crystal	space group	system	functional	remark	isotropic hf interaction constant a of ⁶⁹Ga [MHz]	anisotropic part (A∥ − a_iso)/2 of the ⁶⁹Ga hyperfine interaction [MHz]
wurtzite GaN	P63mc	Ge(Ga)-Mn(Ga), charge 0, spin 5/2, about C1 symmetry, nucleus: Ga with 4 N at 1.89 to 2.01 Å, 3.18 Å from the atom with the most spin	DD-PBE0 on HSE06 geometries	the isotropic part lacks core polarization	10.4	0.57